DFT (r2SCAN) predicts that a neutral missing antimony atom in half-Heusler NiMnSb (simulation box of 24 atoms) has a density of states N(E) averaged over approximately E_F ± 0.4 eV of 0.356 states/eV per atom, a spin polarization around the Fermi energy of 34.04 %, a cell spin magnetic moment of 33.18 μB and a highest spin moment of any atom of 4.021 μB. hybrid DFT (HSE06) predicts that a (0001) slab of Rh₂Co (slab thickness ca. 13 Å, Miller indices {111} referred to the underlying cubic lattice) has a net spin moment of 1.40 μB per atom. hybrid DFT (HSE06) gives a substitutional bismuth impurity at the niobium site (site 5 of 5) in Nb₅CrCN₅ (Pm) (1/10 substitution) (remark: not the ground state; doubtful: it includes the strain energy of another functional's geometry) a ΔE_sub of 6.81 eV. DFT (PBEsol) gives Cs₂ZnSnTe₄ (I4̄2m) a wavenumber of the lowest-lying optical phonon at the Brillouin zone centre (negative if imaginary) of 38.19 1/cm. BEEF-vdW gives Pt₂Cu₃Al₂(112̄0) surface (R3m) (5.5 Å thick layer) (remark: doubtful: it includes the strain energy of another functional's geometry) a specific surface energy of 1.40 J m-2. DFT (PBEsol) predicts that a substitutional antimony impurity at the selenium site (next to 2 Ba, 1 Ca and 3 Sr) in BaSr₂CaSe₄ (P2/m) (1/16 substitution) has a ΔE_sub of 3.48 eV. hybrid DFT (HSE06) gives CdZn₃Se₃Te(112̄0) surface (P3m1) (8.2 Å thick layer) a calculated lowest direct bandgap of 2.508 eV. mBEEF gives a neutral missing iridium atom (site 2 of 3) in FeIr₅ (Cmmm) (simulation box of 48 atoms) a density of states N(E) averaged over approximately E_F ± 0.4 eV of 0.986 states/eV per atom, a spin polarization around the Fermi energy of 2.31 %, a cell spin magnetic moment of 0.774 μB and a highest spin moment of any atom of 3.281 μB.